DFT results

## rhombohedral Na3 Te4 V1 in R3m, rhombohedral
r2SCAN results
energy of formation: -0.7 eV/atom

## monoclinic As8 S5 Se1 in C2/m, monoclinic
r2SCAN+D3(BJ) results
energy of formation: -0.1 eV/atom

## rhombohedral silver bismuth telluride in R-3m, rhombohedral, initial space group R-3m
PBEsol results
energy of formation: -0.1 eV/atom

## trigonal As2 Ga2 In1 N1 in P3m1, trigonal
HSE06 results
remark: doubtful: it includes the strain energy of another functional's geometry
energy of formation: 0.0 eV/atom

## tetragonal Au3 V1 in I4/mmm, tetragonal
MACE-MPA-0 (machine-learned potential) results
remark: not the ground state
energy of formation: 0.1 eV/atom

## orthorhombic Au4 Mg1 Ti1 in Cmmm, orthorhombic
r2SCAN+SOC results
energy of formation: -0.5 eV/atom

## cubic Cu1 Mg2 Ni1 in Fm-3m, cubic
MACE-MPA-0 (machine-learned potential) results
energy of formation: -0.1 eV/atom

## orthorhombic Cu2 Rh1 Ta1 in Pmmn, orthorhombic
PBEsol results
energy of formation: -0.2 eV/atom

## tetragonal Hf1 Pd6 Sn1 in P4/mmm, tetragonal
PET-OMat-S (machine-learned potential) results
energy of formation: -0.7 eV/atom

## tetragonal Ni1 Ru1 Zr4 in P4/mmm, tetragonal
r2SCAN results
energy of formation: -0.3 eV/atom

## hexagonal Ge1 Zn3 in P63/mmc, hexagonal
PBEsol results
energy of formation: 0.2 eV/atom

## Ni2InBi in P4mm
r2SCAN results
energy of formation: 0.2 eV/atom